DFT results

Crystal	Symmetry	Case	Theory	Remark	Defect formation energy [eV]
Ga$_{2}$AlPAs$_{2}$	P3m1, no. 156	neutral Ga-on-As antisite (next to 3 Al and 1 Ga), 24-atom supercell, elemental reference states	vdW-DF2	doubtful: it includes the strain energy of another functional's geometry	2.33
Sn3GeO8	Cmmm	neutral H interstitial, 24-atom cell, from the pure elements	WC	doubtful: it includes the strain energy of another functional's geometry	0.13